DFT results

Within r²SCAN, monoclinic Zr6N (C2/m, monoclinic) is found to have an a of 5.686 Å, a b of 9.846 Å and a c-axis length of 5.179 Å. K at the Ti position in C54 TiSi2 (Fddd, orthorhombic) (12.5% K) was studied in r²SCAN, where its a equals 4.804 Å, its b equals 8.507 Å, its c-axis length equals 8.833 Å, its average distance from the dopant site to its 10 nearest neighbors equals 2.960 Å and its volume change per atom equals 7.751 %. Within GGA-PBEsol, TiTa2Te4 (C2/m) is found to have an a of 14.80 Å, a b of 3.581 Å, a c-axis length of 6.703 Å, a density ρ of 9.442 g/cm3, a mean nearest-neighbour (NN) spacing of 2.752 Å and a conventional unit-cell parameter β of 114.3 deg. P at the As position (site 2 of 2) in rhombohedral In7As4Sb3 (R3, rhombohedral) (1 in 8) was studied in r²SCAN, where its a equals 11.75 Å, its c-axis length equals 10.88 Å, its average distance from the dopant site to its 4 nearest neighbors equals 2.590 Å and its volume change per atom equals -0.848 %. Mn2Cl2BrI (Cm) was studied in r2SCAN+rVV10, where its a equals 6.662 Å, its b equals 3.839 Å and its c-axis length equals 12.46 Å. Within r²SCAN, tetragonal CaLa4Se5 (I4/m, tetragonal) is found to have an a of 9.599 Å and a c-axis length of 6.082 Å. PtCoGe (P3m1) was studied in GGA-PBEsol, where its a equals 4.039 Å and its c-axis length equals 5.703 Å. Within r²SCAN, Lu at the Sn position in cubic Ti3Sn (Pm-3m, cubic) (1 in 8) is found to have an a of 4.166 Å, an average distance from the dopant site to its 12 nearest neighbors of 2.968 Å and a volume change per atom of 0.825 %.